DFT results

O12Pb3Sr4Zr (P-1, no. 2), +1.6% biaxial strain parallel to (010), zero out-of-plane strain | PBEsol | energy relative to the unstrained cell: 6.465 meV/atom | mean in-plane stress, positive in tension: 4.338 GPa
rocksalt hafnium mononitride (Fm-3m, no. 225), uniaxially strained by +0.8% along [111] | CHGNet 0.3.0 (machine-learned potential) | energy relative to the unstrained cell: 0.240 meV/atom | uniaxial stress, positive in tension: 0.925 GPa
ordered Si0.5Ge0.25Sn0.25 (P3m1, no. 156), -1% (10-10) biaxial strain | GFN1-xTB (tight binding) | energy relative to the unstrained cell: 2.098 meV/atom | mean in-plane stress, positive in tension: -1.358 GPa
HgIn4SSb4 (R3m, no. 160), uniaxially strained by -1% along [1-100] | CHGNet 0.3.0 (machine-learned potential) | energy relative to the unstrained cell: -0.164 meV/atom | uniaxial stress, positive in tension: -0.045 GPa